Calculated properties

## decomposition of adsorbed CH₃CH to adsorbed CH₃ and adsorbed CH on the Mo(110) surface
harmonic transition-state theory on optB88-vdW//rev-vdW-DF2 results
remark: the same calculation in rev-vdW-DF2 missed its lab check on barriers
log10 of the forward rate coefficient in s⁻¹ at 200 °C: 3.7
log10 of the forward rate coefficient in s⁻¹ at 300 °C: 5.5
log10 of the forward rate coefficient in s⁻¹ at 400 °C: 6.7
log10(k_rev/s⁻¹) at 300 °C, per site at unit coverages: -2.4